At the r2SCAN meta-GGA level, tetragonal FeCu2 (I4/mmm) shows an absorption of a small sphere in water (400 to 700 nm) of 22 μm²/μm³ and an absorption of a small sphere in water (700 to 1350 nm) of 4.1 μm²/μm³.

According to r²SCAN+U, rhombohedral PaV3O6 (R3) has an energy above hull of 39 meV/atom, a density of 6.80 g/cm³ and a formation energy with spin-orbit coupling of -2.858 eV/atom.

According to r²SCAN+U, monoclinic Sr2MnMoO6 has a quadrupole coupling size (Mn) of 3.60 MHz, a highest NQR line (Mn) of 1.06 MHz, a field gradient Vzz (Mo) of 0.70 ×10²¹ V/m², a field gradient's asymmetry (Mo) of 0.62, a quadrupole coupling size (Mo) of 0.372 MHz and a highest NQR line (Mo) of 0.105 MHz.

According to r²SCAN+rVV10, C21H21OP (R3) has an electrons per atom (filled shells, O 2p) of 5.0 and a band centre from the valence band top (filled shells, O 2p) of -2.04 eV.

At the r2SCAN meta-GGA level, Y3Ag4Zn2 (Amm2) shows a field gradient Vzz (Zn) of -0.89 ×10²¹ V/m², a field gradient's asymmetry (Zn) of 0.13, a quadrupole coupling size (Zn) of 2.62 MHz and a highest NQR line (Zn) of 0.783 MHz.

According to r²SCAN+rVV10, the 121Sb Mössbauer spectrum of Y2SbSe (Pmmn) has an isomer shift against InSb (Sb) of 1.67 mm/s, a quadrupole coupling (Sb) of -0.43 mm/s, a field gradient Vzz (Sb) of 0.98 ×10²¹ V/m² and a field gradient's asymmetry (Sb) of 0.72.

At the r²SCAN+U level, rhombohedral Rb3K3PuI8 (R-3m) shows a band centre from the valence band top (filled shells, Pu 5f) of -0.33 eV, an electrons per atom (filled shells, I 5p) of 5.6 and a band centre from the valence band top (filled shells, I 5p) of -4.08 eV.

At the r2SCAN meta-GGA level, monoclinic K5Hf2F13 (C2/m) shows an electrons per atom (filled shells, K 3p) of 6.0, a band centre from the valence band top (filled shells, K 3p) of -9.25 eV, an electrons per atom (filled shells, Hf 5d) of 1.4, a band centre from the valence band top (filled shells, Hf 5d) of -2.44 eV, an electrons per atom (filled shells, F 2p) of 5.7 and a band centre from the valence band top (filled shells, F 2p) of -1.31 eV.

At the HSE06 hybrid DFT level, BaGaH5 (P21) shows a calculated band gap of 4.17 eV.

According to r2SCAN meta-GGA, Zr6Al2S (P21/c) has a states at the Fermi level of 0.86 per eV per atom.

At the r²SCAN+rVV10 level, triclinic C9H11AlO2S (P-1) shows a mean Bader charge (Al) of 2.46 e, a mean Bader charge (H) of 0.03 e, a mean Bader charge (C) of -0.02 e, a mean Bader charge (O) of -1.38 e and a mean Bader charge (S) of 0.20 e.

At the r²SCAN+rVV10 level, monoclinic Ca2Mg2Bi3 (C2/m) shows an electron mass (at 9° from [101]) of 0.14 m_e, an electron mass (along b) of 0.23 m_e and an electron mass (at 10° from [10−1]) of 0.45 m_e.